r2SCAN meta-GGA predicts that Rh4Ir5 in Immm, no. 71 has a formation energy of -0.02 eV per atom.

r2SCAN meta-GGA predicts that La3PdIn12 in P4/mmm, no. 123 has a plasma frequency of 3.94 eV, a rms Fermi velocity of 6.02 ×10⁵ m/s, a resistivity times mean free path of 20.5 ×10⁻¹⁶ Ω m², a lowest plasma frequency of 3.24 eV, a highest plasma frequency of 4.24 eV and a resistivity times mean free path along best axis of 17.9 ×10⁻¹⁶ Ω m².

r2SCAN meta-GGA predicts that Sc2OsTl in P4/mmm, no. 123 has a permittivity at 633 nm (ε1) of 3.3 and a permittivity at 633 nm (ε2) of 26.

r2SCAN meta-GGA gives Sc2MgPt4Zn in R-3m, no. 166 a unscreened plasma energy of free electrons of 6.89 eV, a lowest plasmon of 11.93 eV, a plasmonic quality −ε1/ε2 at 633 nm of 1.9, a sunlight absorbed by an opaque piece of 27 %, a daylight through a 10 nm film of 54 % and a width of hyperbolic range of 0.00 eV.

r2SCAN meta-GGA gives Mg3RhPd in Cmcm, no. 63 a mean Bader charge (Mg) of 1.50 e, a mean Bader charge (Rh) of -2.42 e and a mean Bader charge (Pd) of -2.07 e.

r2SCAN meta-GGA predicts that CaAl12O19 (CA6) in P6_3mc, no. 186 has an energy above hull of 2 meV/atom, a cohesive energy of 6.41 eV/atom and a density of 3.79 g/cm³. Experiment gives CaAl12O19 (magnetoplumbite type, P63/mmc) a density of 3.84 g/cm³.

r2SCAN+rVV10 gives C6H10Br2HgN2S4 in P-1 a hole mass (at 14° from the normal to the ac plane) of 5.9 m_e, a hole mass (at 10° from a) of 10 m_e and a hole mass (at 14° from the normal to the ab plane) of 16 m_e.

r2SCAN+rVV10 gives CsKPdCl6 in P312, no. 149 an energy above hull of 139 meV/atom, a cohesive energy of 2.92 eV/atom and a density of 2.63 g/cm³.

r2SCAN+U gives BaCr(BO3)2 in P-1 a nearest neighbours (B–O) of 1.36 Å, a nearest neighbours (Cr–O) of 1.87 Å and a nearest neighbours (Ba–O) of 2.74 Å.

r2SCAN meta-GGA predicts that NaTl2SbO6 in R3, no. 146 has a volume of 13.4 Å³ per atom.

r2SCAN meta-GGA gives MgIrSn3 in C2/m a volume of 23.1 Å³ per atom.

r2SCAN meta-GGA gives MnSn2 in I4/mcm a reflectance (450 nm) of 61 %, a reflectance (550 nm) of 67 %, a reflectance (633 nm) of 70 % and a reflectance (650 nm) of 70 %.